| crystal | space group | system | functional | calculated minimum direct band gap [eV] |
|---|---|---|---|---|
| BeZnS2 | Cm | (010) surface, 5.4 Å film | HSE06 | 3.521 |